With r2SCAN+U, we obtain for 1:2 ordered perovskite barium cobalt tantalate a modulus of elasticity in shear of 80 GPa and an elastic modulus (E) of 203 GPa. With DFT (r2SCAN), we obtain for TiCdAl2As4 (space group I-4, #82) a modulus of elasticity in shear of 22 GPa and an elastic modulus (E) of 61 GPa. Calculations on WNi6Sn (space group P21/m, #11) with DFT (r2SCAN) yield a modulus of elasticity in shear of 80 GPa and an elastic modulus (E) of 214 GPa. With DFT (r2SCAN), we obtain for ordered Mg0.5Zn0.5O (space group P4/nmm, #129) a modulus of elasticity in shear of 101 GPa and an elastic modulus (E) of 255 GPa.